Computed values

Task: estimate the r2SCAN result for the Hf₂CS MAX phase (0001) surface (differently terminated).
Answer: surface energy 2.16 J/m2